DFT results

Cs2HfSe3 (cesium hafnium selenide) (space group Cmcm) was studied in r2SCAN+rVV10, where its minimum hafnium–selenium bond distance d_min equals 2.47 angstrom and its minimum cesium–selenium bond distance d_min equals 3.59 angstrom.

Sr6PN2F3 (space group C2/m) was studied in r²SCAN, where its heat of formation equals -2.10 eV/atom.

Within r²SCAN, Mg2Rh4InGe (magnesium rhodium indium germanide) (space group P4/mmm) is found to have a minimum magnesium–rhodium bond distance d_min of 2.62 angstrom, a minimum rhodium–germanium bond distance d_min of 2.62 angstrom and a minimum rhodium–indium bond distance d_min of 2.73 angstrom.

Ca2SiSe4 (space group P21/m) was studied in r2SCAN+rVV10, where its energy offset between the first and second valence bands equals 0.46 eV.

Within HSE06, BaAg2Pa2O7 (barium silver protactinium oxide) (space group Immm) is found to have a theoretical direct gap Eg^dir of 2.88 eV, a theoretical band gap including spin-orbit coupling of 2.70 eV and a theoretical direct band gap with SOC of 2.70 eV.

Within r2SCAN+U+rVV10 shifted to the HSE06 gap, CsZnTiCl6 (cesium zinc titanium chloride) (space group C2) is found to have a refractive index in the long-wavelength limit of 1.72, an ε∞ of 2.96, an optical constant n at 589 nm of 1.75, a birefringence in the long-wavelength limit of 0.018, a birefringence at 589 nm of 0.025 and an Abbe number Vd of 27.

Within r²SCAN, BaAg4Sb2 (barium silver antimonide) (space group P42/mnm) is found to have a cell volume per atom of 24.3 A^3/atom.

Cs3K2CeF9 (cesium potassium cerium fluoride) (space group P-3m1) was studied in r2SCAN shifted to the HSE06 gap, where its refractive index in the long-wavelength limit equals 1.47, its ε∞ equals 2.15, its optical constant n at 589 nm equals 1.48, its birefringence in the long-wavelength limit equals 0.014, its birefringence at 589 nm equals 0.015 and its Abbe number Vd equals 57.

Within r²SCAN, intermetallic ZrPd4In3 (space group P4/mmm) is found to have a (ρλ)_max (worst transport axis) of 13.8 ×10⁻¹⁶ Ω m².

Within r²SCAN, intermetallic ScFe2 (space group Fd-3m) is found to have a DOS at the Fermi level of 0.63 per eV per atom.

intermetallic Mn5Sn7 (space group I4mm) was studied in r²SCAN, where its manganese 3d density of states at the Fermi energy per eV per manganese atom equals 0.64, its tin 5s density of states at the Fermi energy per eV per tin atom equals 0.052 and its tin 5p density of states at the Fermi energy per eV per tin atom equals 0.28.

Within r²SCAN, intermetallic NbVPd2 (space group P4/mmm) is found to have an unscreened free-carrier plasma energy ħω_p of 4.62 eV, a lowest principal unscreened plasma frequency of 4.36 eV, a lowest-energy plasmon of 8.76 eV, a localised surface plasmon Q factor (−ε1/ε2) for 633 nm light of 0.34, a solar absorptance αs (opaque) of 35 % and a fraction of daylight transmitted by a 10-nm-thick film of 21 %.

ScTi2NiIr2Al3 (space group Amm2) was studied in r²SCAN, where its (ρλ)_max (worst transport axis) equals 37.4 ×10⁻¹⁶ Ω m².

Ti5Ge2Si2 (space group Cmce) was studied in r²SCAN, where its volume scaling exponent of the magnetic moment equals 5.19 and its bulk modulus equals 137 GPa.

intermetallic Ca3Mg2Al4 (space group C2/m) was studied in r²SCAN, where its ωp equals 3.13 eV, its root mean square (RMS) electron velocity on the Fermi surface equals 5.29 ×10⁵ m/s, its ρ0 × λ equals 28.5 ×10⁻¹⁶ Ω m², its smallest intraband plasma frequency equals 2.65 eV, its maximum plasma energy ħω_p equals 3.57 eV and its resistivity–mean free path product along the best axis equals 23.5 ×10⁻¹⁶ Ω m².

Na4In3RuO8 (sodium indium ruthenium oxide) (space group R-3m) was studied in r²SCAN, where its n(In 5s) per atom summed over filled states equals 0.6, its VBM-referenced center of mass of the occupied In 5s partial DOS equals -6.50 eV, its n(In 5p) per atom summed over filled states equals 0.7, its VBM-referenced center of mass of the occupied In 5p partial DOS equals -4.96 eV, its n(Ru 4d) per atom summed over filled states equals 6.3 and its VBM-referenced center of mass of the occupied Ru 4d partial DOS equals -2.25 eV.

Within r2SCAN+U, Ba3CaCuSi6O17 (space group Ama2) is found to have an absolute value of the nuclear quadrupole coupling constant of copper of 42.6 MHz and a highest zero-field quadrupole resonance frequency of the Cu nuclei of 21.3 MHz.

Ag3BiS3 (silver bismuth sulfide) (space group R3c) was studied in r²SCAN, where its electron density-of-states effective mass equals 1.3 m0, its effective density of states in the conduction band at 300 K equals 3.5e+19 per cm³, its energy separation to the next conduction band equals 0.31 eV, its hole eff. mass equals 0.52 m0, its hole DOS mass mdh equals 0.52 m0 and its effective density of states in the valence band at 300 K equals 9.5e+18 per cm³.

Hf5Al3N (hafnium aluminum nitride) (space group P63/mcm) was studied in r²SCAN, where its Im ε_inter at ħω = 3 eV equals 12 and its Im ε_inter at ħω = 5 eV equals 7.9.

intermetallic ScIrPdSn (space group F-43m) was studied in r²SCAN, where its C11 equals 179 GPa, its C12 equals 160 GPa and its C44 equals 77.8 GPa.

C13H14Br2 (space group P-1) was studied in r2SCAN+rVV10, where its electron effective mass m* equals 11.00 m0.

intermetallic Ca8RhAu2 (space group C2/m) was studied in r²SCAN, where its C_abs/V of a small sphere in water (400–700 nm) equals 49 μm²/μm³ and its C_abs/V of a small sphere in water (700–1350 nm) equals 7.0 μm²/μm³.

Within r2SCAN+U, LaBi3Fe4O12 (lanthanum bismuth iron oxide) (space group Pm) is found to have a pressure derivative of the band gap of 4.1 meV/GPa, a theoretical bandgap volume deformation potential αV of -0.74 eV, a theoretical aV (lowest direct gap) of -0.65 eV, a volume scaling exponent of the magnetic moment of 0.11 and a bulk modulus of 178 GPa.

Within r²SCAN, Ag2UO2F4 (space group C2/m) is found to have a cell volume per atom of 14.1 A^3/atom.